Simulation summary

Formula & Symmetry & Case & Functional & Result \\
\hline
AsP3Te6 & Cm, monoclinic & - & r2SCAN+D3(BJ) & density 5.591 g/cm³; mean distance to the nearest neighbour 2.603 Å; lattice constant a 14.52 Å; lattice constant b 3.899 Å; lattice constant c 9.809 Å; β of the conventional cell 92.93 ° \\
intermetallic ZrIrZnIn & F-43m, cubic & +1% uniaxial deformation along [110] & r²SCAN & density 11.09 g/cm³; mean distance to the nearest neighbour 2.822 Å; shortest distance from In to its first shell of neighbours 2.821 Å; longest distance from In to its first shell of neighbours 2.830 Å; mean transverse strain -0.434 % \\